{"compound": "Li2FeScO4", "space_group": "Imma", "method": "r2SCAN+U shifted to the HSE06 gap", "n(0)": 2.01, "electronic part of the relative permittivity (εel)": 4.02, "RI at 589 nm": 2.07, "static electronic birefringence": 0.025, "birefringence at a wavelength of 589 nm": 0.039, "νd": 22}
{"compound": "La2Pt2O7", "space_group": "Fd-3m", "method": "r2SCAN shifted to the HSE06 gap", "n(0)": 2.43, "electronic part of the relative permittivity (εel)": 5.92, "RI at 589 nm": 2.56, "E_onset (direct absorption, α = 1/μm) [eV]": 3.01, "calculated E_onset − Eg [eV]": 0.50, "E_onset (direct absorption, α = 10/μm) [eV]": 3.86}
{"compound": "HfCu2K2S4", "space_group": "C2/m, no. 12", "method": "r2SCAN shifted to the HSE06 gap", "n(0)": 2.51, "electronic part of the relative permittivity (εel)": 6.32, "RI at 589 nm": 2.77, "static electronic birefringence": 0.377, "birefringence at a wavelength of 589 nm": 0.592, "E_onset (direct absorption, α = 1/μm) [eV]": 1.86}
{"compound": "YbSeO3F", "space_group": "P-1, no. 2", "method": "r2SCAN shifted to the HSE06 gap", "n(0)": 1.67, "electronic part of the relative permittivity (εel)": 2.80, "RI at 589 nm": 1.69, "static electronic birefringence": 0.160, "birefringence at a wavelength of 589 nm": 0.171, "νd": 52}
{"compound": "KGaUBr6", "space_group": "P-31c", "method": "r2SCAN+U shifted to the HSE06 gap", "n(0)": 1.83, "electronic part of the relative permittivity (εel)": 3.34, "RI at 589 nm": 1.89, "static electronic birefringence": 0.062, "birefringence at a wavelength of 589 nm": 0.085, "E_onset (direct absorption, α = 1/μm) [eV]": 2.64}
{"compound": "AmK3Sb2O6", "space_group": "P-3m1, no. 164", "method": "r2SCAN shifted to the HSE06 gap", "n(0)": 1.84, "electronic part of the relative permittivity (εel)": 3.37, "RI at 589 nm": 1.89, "static electronic birefringence": 0.074, "birefringence at a wavelength of 589 nm": 0.096, "νd": 15}
{"compound": "AcRh(AsO4)2", "space_group": "C2/m", "method": "r2SCAN shifted to the HSE06 gap", "n(0)": 1.91, "electronic part of the relative permittivity (εel)": 3.66, "RI at 589 nm": 1.95, "static electronic birefringence": 0.065, "birefringence at a wavelength of 589 nm": 0.065, "νd": 37}
{"compound": "AlRbCs2Sb2", "space_group": "Ibam, no. 72", "method": "r2SCAN+rVV10 shifted to the HSE06 gap", "n(0)": 2.63, "electronic part of the relative permittivity (εel)": 6.90, "RI at 589 nm": 3.24, "static electronic birefringence": 0.142, "birefringence at a wavelength of 589 nm": 0.431, "E_onset (direct absorption, α = 1/μm) [eV]": 1.73}
{"compound": "Co2Sr3O6", "space_group": "C2/m, no. 12", "method": "r2SCAN+U shifted to the HSE06 gap", "n(0)": 2.17, "electronic part of the relative permittivity (εel)": 4.72, "RI at 589 nm": 2.36, "static electronic birefringence": 0.319, "birefringence at a wavelength of 589 nm": 0.507, "E_onset (direct absorption, α = 1/μm) [eV]": 2.79}
{"compound": "Ru2RbCsS4", "space_group": "Cm, no. 8", "method": "r2SCAN+rVV10 shifted to the HSE06 gap", "n(0)": 3.12, "electronic part of the relative permittivity (εel)": 9.71, "RI at 589 nm": 2.87, "static electronic birefringence": 1.242, "birefringence at a wavelength of 589 nm": 1.632, "E_onset (direct absorption, α = 1/μm) [eV]": 1.22}
{"compound": "IrF4", "space_group": "P21/c, no. 14", "method": "r2SCAN+rVV10 shifted to the HSE06 gap", "n(0)": 2.12, "electronic part of the relative permittivity (εel)": 4.50, "RI at 589 nm": 2.81, "static electronic birefringence": 0.249, "birefringence at a wavelength of 589 nm": 1.011, "E_onset (direct absorption, α = 1/μm) [eV]": 2.05}
{"compound": "NaAgIn2S4", "space_group": "I-4", "method": "r2SCAN+rVV10 shifted to the HSE06 gap", "n(0)": 2.26, "electronic part of the relative permittivity (εel)": 5.11, "RI at 589 nm": 2.44, "static electronic birefringence": 0.050, "birefringence at a wavelength of 589 nm": 0.020, "E_onset (direct absorption, α = 1/μm) [eV]": 2.32}
{"compound": "AlSbO4", "space_group": "Cmmm, no. 65", "method": "r2SCAN shifted to the HSE06 gap", "n(0)": 1.86, "electronic part of the relative permittivity (εel)": 3.48, "RI at 589 nm": 1.89, "static electronic birefringence": 0.075, "birefringence at a wavelength of 589 nm": 0.075, "νd": 48}
{"compound": "ErCsP2O7", "space_group": "P21/c, no. 14", "method": "r2SCAN shifted to the HSE06 gap", "n(0)": 1.59, "electronic part of the relative permittivity (εel)": 2.52, "RI at 589 nm": 1.60, "static electronic birefringence": 0.017, "birefringence at a wavelength of 589 nm": 0.018, "νd": 73}
{"compound": "HoAcO3", "space_group": "Pnma", "method": "r2SCAN shifted to the HSE06 gap", "n(0)": 1.99, "electronic part of the relative permittivity (εel)": 3.95, "RI at 589 nm": 2.02, "static electronic birefringence": 0.030, "birefringence at a wavelength of 589 nm": 0.033, "νd": 44}
{"compound": "TiTlNa2Cl6", "space_group": "P1, no. 1", "method": "r2SCAN+U+rVV10 shifted to the HSE06 gap", "n(0)": 1.80, "electronic part of the relative permittivity (εel)": 3.25, "RI at 589 nm": 1.85, "static electronic birefringence": 0.019, "birefringence at a wavelength of 589 nm": 0.023, "E_onset (direct absorption, α = 1/μm) [eV]": 2.81}
{"compound": "NaSbF6", "space_group": "Fm-3m, no. 225", "method": "r2SCAN shifted to the HSE06 gap", "n(0)": 1.32, "electronic part of the relative permittivity (εel)": 1.75, "RI at 589 nm": 1.33, "νd": 89, "E_onset (direct absorption, α = 1/μm) [eV]": 8.41, "calculated E_onset − Eg [eV]": 0.70}
{"compound": "GaInCa2S5", "space_group": "Cmc21, no. 36", "method": "r2SCAN shifted to the HSE06 gap", "n(0)": 2.39, "electronic part of the relative permittivity (εel)": 5.73, "RI at 589 nm": 2.52, "static electronic birefringence": 0.055, "birefringence at a wavelength of 589 nm": 0.072, "νd": 15}
{"compound": "RbBF4", "space_group": "Cmcm, no. 63", "method": "r2SCAN shifted to the HSE06 gap", "n(0)": 1.31, "electronic part of the relative permittivity (εel)": 1.71, "RI at 589 nm": 1.31, "static electronic birefringence": 0.005, "birefringence at a wavelength of 589 nm": 0.005, "νd": 140, "measured": "RbBF4 (Pnma): refractive index = 1.333 (at 589 nm)"}
{"compound": "Y3Ba4F17", "space_group": "P1, no. 1", "method": "r2SCAN shifted to the HSE06 gap", "n(0)": 1.55, "electronic part of the relative permittivity (εel)": 2.41, "RI at 589 nm": 1.56, "static electronic birefringence": 0.003, "birefringence at a wavelength of 589 nm": 0.003, "νd": 97}
{"compound": "Tl2ZnSiTe4", "space_group": "I-42m", "method": "r2SCAN+rVV10 shifted to the HSE06 gap", "n(0)": 3.35, "electronic part of the relative permittivity (εel)": 11.2, "RI at 589 nm": 4.02, "static electronic birefringence": 0.114, "birefringence at a wavelength of 589 nm": 0.521, "E_onset (direct absorption, α = 1/μm) [eV]": 1.50}
{"compound": "RbSn2Br5", "space_group": "I4/mcm", "method": "r2SCAN+rVV10 shifted to the HSE06 gap", "n(0)": 2.21, "electronic part of the relative permittivity (εel)": 4.89, "RI at 589 nm": 2.34, "static electronic birefringence": 0.085, "birefringence at a wavelength of 589 nm": 0.129, "νd": 12}
{"compound": "SrMg14FeO16", "space_group": "Pmmm", "method": "r2SCAN+U shifted to the HSE06 gap", "n(0)": 1.77, "electronic part of the relative permittivity (εel)": 3.13, "RI at 589 nm": 1.79, "static electronic birefringence": 0.021, "birefringence at a wavelength of 589 nm": 0.023, "νd": 46}
{"compound": "PbPuH2F8", "space_group": "C2/m, no. 12", "method": "r2SCAN shifted to the HSE06 gap", "n(0)": 1.58, "electronic part of the relative permittivity (εel)": 2.49, "RI at 589 nm": 1.60, "static electronic birefringence": 0.059, "birefringence at a wavelength of 589 nm": 0.064, "νd": 43}